PBEsol+DMFT at 600 K with a fixed double counting predicts that VPd5 (space group P4/nmm) (double counting: fixed, bands: pbesol, kelvin: 600) has a proportion of states on the magnetic ions at the poorer edge of the DMFT band gap, defined as 0 if the gap is absent or set by a broad band of 0.00 %.
r2SCAN+DMFT at 600 K with a fixed double counting predicts that Co3Mo8N12 (space group P-31m) (double counting: fixed, bands: r2scan, kelvin: 600) has a proportion of states on the magnetic ions at the poorer edge of the DMFT band gap, defined as 0 if the gap is absent or set by a broad band of 0.00 %.
PBEsol+DMFT at 600 K with a fixed double counting gives YFeRhGe2 (space group P4/nmm) (double counting: fixed, bands: pbesol, kelvin: 600) a proportion of states on the magnetic ions at the poorer edge of the DMFT band gap, defined as 0 if the gap is absent or set by a broad band of 0.00 %.
PBEsol+DMFT at 600 K gives Rh3V2O10 (space group P42/mnm) (double counting: following, bands: pbesol, kelvin: 600) a proportion of states on the magnetic ions at the poorer edge of the DMFT band gap, defined as 0 if the gap is absent or set by a broad band of 0.00 %.
r2SCAN+DMFT at 600 K with a fixed double counting predicts that Fe3CoSb4 (space group P2/m) (double counting: fixed, kelvin: 600) has a proportion of states on the magnetic ions at the poorer edge of the DMFT band gap, defined as 0 if the gap is absent or set by a broad band of 0.00 %.
r2SCAN+DMFT at 600 K with a fixed double counting gives Ho3Mn3Fe8B4 (space group P6/mmm) (double counting: fixed, kelvin: 600) (remark: 4f levels left out) a proportion of states on the magnetic ions at the poorer edge of the DMFT band gap, defined as 0 if the gap is absent or set by a broad band of 0.00 %.
PBEsol+DMFT at 600 K with a fixed double counting predicts that Th4CoPd14In (space group C2/m) (double counting: fixed, bands: pbesol, kelvin: 600) has a proportion of states on the magnetic ions at the poorer edge of the DMFT band gap, defined as 0 if the gap is absent or set by a broad band of 0.00 %.
r2SCAN+DMFT at 600 K with a fixed double counting gives Co2(CN2)N (space group P-4m2) (double counting: fixed, bands: r2scan, kelvin: 600) a proportion of states on the magnetic ions at the poorer edge of the DMFT band gap, defined as 0 if the gap is absent or set by a broad band of 0.00 %.